Simulation summary

1. LaYTl2S4 (P2/m): BEEF-vdW ΔH$_f$ -1.62 eV/atom
2. Hg$_3$STe$_2$ (C2, #5): HSE06 calculated energy band gap 1.60 eV
3. 4H-SnS$_2$, sheared by +1.5% between the [1-100] and [11-20] axes: PET-OMat-S+D3(BJ) (machine-learned potential) lowest ω$_{opt}$(Γ) (< 0 if imaginary) 27.21 cm-1
4. MgSnAsSb (R3m, #160): r2SCAN ΔH$_f$ -0.32 eV/atom
5. Ba4N2HI (R-3m), on the lattice of Ba4N2HBr: HSE06 calculated energy band gap 1.88 eV
6. LaCu3Ge (Cm): BEEF-vdW cell volume per atom 18.4 Å^3/atom
7. ScGe (Cmcm, #63): HSE06 density of electronic states g(E) within roughly 0.2 eV on either side of the Fermi level 0.385 states/eV per atom, Fermi-surface average of v$_F$ 5.903 10⁵ m/s
8. ZrS$_2$ (R-3m, #166): MACE-MPA-0+D3(BJ) (machine-learned potential) cell volume per atom 22.4 Å^3/atom
9. LaAg2Al2 (I4/mmm), -0.75% biaxial strain in the (110) plane: r2SCAN density of electronic states g(E) within roughly 0.2 eV on either side of the Fermi level 0.543 states/eV per atom, E$_{strain}$ 0.804 meV per atom, average in-plane stress (tensile positive) -0.843 GPa
10. MoPd$_3$Se$_8$ (R-3, #148): r2SCAN density of electronic states g(E) within roughly 0.4 eV on either side of the Fermi level 0.583 states/eV per atom, G$_{VRH}$ 35.69 GPa, VRH Young's modulus 95.52 GPa, highest zone-center phonon frequency of the computed cell 229.1 cm-1, E$_{mix}$ (ref. PdSe$_2$ and MoSe$_2$, both Pbca) -11.36 meV per atom, Poisson's ratio ν$_H$ in the Hill approximation 0.338
11. Cd$_5$S$_2$Se$_2$Te (R3m, #160): PBEsol G$_{VRH}$ 15.21 GPa, VRH Young's modulus 41.57 GPa, stiffness matrix element C11 73.49 GPa, stiffness matrix element C12 44.24 GPa, stiffness matrix element C13 36.98 GPa, stiffness matrix element C33 83.34 GPa
12. HfTa$_2$W$_3$ (Cmm2, #35): r2SCAN+SOC density of electronic states g(E) within roughly 0.2 eV on either side of the Fermi level 0.857 states/eV per atom